[SevenNet-0 (machine-learned potential)] hexagonal CrHf₂B₆ in P6/mmm: compression modulus = 189 GPa
[MACE-MPA-0 (machine-learned potential)] tetragonal Mn₂NbZr in P4/mmm: compression modulus = 168 GPa
[PET-MAD-S 1.6+D3(BJ) (machine-learned potential)] triclinic ordered Sr₀.₅Ca₀.₅InAlTe₀.₅Se₃.₅ in P1: compression modulus = 34 GPa
[PBEsol] tetragonal NbTi₈ in I4/mmm: compression modulus = 122 GPa
[PBEsol] tetragonal AlNiRuNb in I-4m2: compression modulus = 217 GPa
[EAM (force field)] Co2AgCu3 in P3m1: compression modulus = 125 GPa
[PBEsol] Rh2ZnIn5 in P42/m: compression modulus = 95 GPa
[r²SCAN] hexagonal Hg₃Eu in P6₃/mmc (remark: not the ground state): compression modulus = 43 GPa